Simulation summary

electron-impact dissociative attachment of RhOF gas forming RhF and O⁻ | ωB97M-V//ωB97X-D3(BJ) (remark: not checked against measurements; unsure, as CCSD(T) disagrees) | thermochemical threshold energy at 0 K: 2.47 eV
the gas-phase dissociative ionization e⁻ + BMe(NH2) → B(NH2) + CH3⁺ + 2 e⁻ | B2GP-PLYP-D3(BJ)//ωB97X-D3(BJ) (remark: not checked against measurements) | thermochemical threshold energy at 0 K: 12.74 eV
electron-induced ion-pair dissociation of gaseous Rh(SiH₃)(CO)₃ into SiH₃⁺ and Rh(CO)₃⁻ | r2SCAN-D4//ωB97X-D3(BJ) (remark: not checked against measurements) | thermochemical threshold energy at 0 K: 8.52 eV
the gas-phase dissociative electron attachment e⁻ + Ir(MeCp)(CO) → Ir(MeCp)⁻ + CO | r2SCAN-D4//ωB97X-D3(BJ) (remark: not checked against measurements; a ground state's spin is unsure) | thermochemical threshold energy at 0 K: 2.18 eV
electron-impact ion-pair formation from gas-phase HNSi giving Si⁺ and NH⁻, parent molecule: iminosilylene | ωB97M-V//ωB97X-D3(BJ) (remark: not checked against measurements) | thermochemical threshold energy at 0 K: 14.19 eV
EI fragmentation LaBr₂(NH₂) + e⁻ → [NH₂]⁺ + LaBr₂ + 2e⁻ (gas phase) | ωB97M-V//ωB97X-D3(BJ) (remark: not checked against measurements) | thermochemical threshold energy at 0 K: 15.46 eV
the gas-phase dissociative ionization e⁻ + BBr3 → BBr2⁺ + Br + 2 e⁻ | r2SCAN-D4//ωB97X-D3(BJ) (remark: not checked against measurements) | thermochemical threshold energy at 0 K: 11.37 eV
electron-induced ion-pair dissociation of gaseous Mo(SiH₃)F₅ into SiH₃⁺ and MoF₅⁻ | r2SCAN-D4//ωB97X-D3(BJ) (remark: not checked against measurements) | thermochemical threshold energy at 0 K: 6.50 eV
electron-impact dissociative attachment of FeO(OH)₂ gas forming Fe(OH)₂ and O⁻ | ωB97M-V//ωB97X-D3(BJ) (remark: not checked against measurements; unsure, as CCSD(T) disagrees; the double hybrid and the other functionals disagree) | thermochemical threshold energy at 0 K: 1.01 eV
electron attachment to an isolated Bi(SiH₃)₂ molecule with dissociation into neutral Bi(SiH₃) and the SiH₃⁻ anion | ωB97M-V//ωB97X-D3(BJ) (remark: not checked against measurements) | thermochemical threshold energy at 0 K: 0.59 eV
electron-impact fragmentation of TaCl₂Br₂ gas into the cation TaClBr₂⁺ and the atomic anion Cl⁻ | B2GP-PLYP-D3(BJ)//ωB97X-D3(BJ) (remark: not checked against measurements) | thermochemical threshold energy at 0 K: 8.24 eV
Co–H bond cleavage on electron attachment to gas-phase CoH giving H⁻ and neutral Co | r2SCAN-D4//ωB97X-D3(BJ) (remark: not checked against measurements) | thermochemical threshold energy at 0 K: 1.94 eV
gas-phase dissociative ionization e⁻ + i-C4H10 → iBu⁺ (rearranged) + H + 2 e⁻, parent molecule: isobutane | CCSD(T)//ωB97X-D3(BJ) | thermochemical threshold energy at 0 K: 10.90 eV
electron-impact fragmentation of WOCl₄(AsH₃) gas into the cation WCl₄(AsH₃)⁺ and the atomic anion O⁻ | PBE0-D3(BJ)//ωB97X-D3(BJ) (remark: not checked against measurements) | thermochemical threshold energy at 0 K: 11.94 eV
electron-impact dissociative attachment of TeOF gas forming TeF and O⁻ | ωB97M-V//ωB97X-D3(BJ) (remark: not checked against measurements) | thermochemical threshold energy at 0 K: 2.29 eV
gas-phase dissociative electron attachment e⁻ + Mo(OMe) → Mo⁻ + OCH3 | r2SCAN-D4//ωB97X-D3(BJ) (remark: not checked against measurements) | thermochemical threshold energy at 0 K: 2.60 eV